Calculated properties

With PBEsol on r2SCAN+rVV10 geometries, we obtain for a rutile TiO2 supercell (8 formula units) with 1 Y substituting for Ti and 1 Cl for O (lowest-energy config. found, stress = 0, SG Cm, ideal rutile axes, a ≤ b) (remark: not checked against measurements; its symmetry isn't settled) an average Born effective charge of O along the a axis of -2.73 e, an average Born dynamical charge of O along b of -2.74 e, a ⟨Z*cc⟩ of O of -3.20 e, an average Born effective charge of Cl along the a axis of -1.34 e, an average Born dynamical charge of Cl along b of -1.34 e and a ⟨Z*cc⟩ of Cl of -1.59 e.
Calculations on an O atom (neighbours Zn at 1.97 Å (which has 4 O), In at 2.15 Å (4 O), In at 2.23 Å (6 O), Ga at 2.28 Å (5 O); 2.28 Å from the defect) at an O vacancy (charge +1; the missing O was bonded to 1 In and 2 Zn; nearest metals Zn at 1.8 Å, In at 1.8 Å, Zn at 1.9 Å, Ga at 3.5 Å and Ga at 3.7 Å) in amorphous indium gallium zinc oxide with an atomic ratio of In:Ga:Zn = 1:2:1 with HSE06 on r2SCAN geometries (remark: not checked against measurements; a learned potential made the glass; this form is never the stable one in HSE06) yield a ¹⁷O a_iso of -91.0 MHz, a ¹⁷O HFC tensor principal value of least magnitude of -75.0 MHz, a principal ¹⁷O hyperfine coupling constant of intermediate magnitude of -75.0 MHz and a largest-magnitude principal value of the ¹⁷O hyperfine tensor of -124 MHz.
With rev-vdW-DF2//r2SCAN+rVV10, we obtain for the removal of one surface atom as IrF6(g) on Ir(111) + 7.9 F/nm² (adsorbed on the bare surface) (0.76 nm² surface cell) (remark: not checked against measurements; an upper bound) a lowest removal energy found among the sites, with any ligands supplied by the surface of 5.85 eV.
Calculations on bis(ethylcyclopentadienyl)ruthenium adsorbed on a full inhibitor layer of butanal (bound by butanal → C4H7O* + ½ H2; 5.9 per nm²) on clean molybdenum (110) surface (1.54 nm² supercell) with optB88-vdW//r2SCAN+rVV10 (remark: not checked against measurements) yield an adsorption energy for molecular (undissociated) adsorption, negative if favorable of -0.78 eV.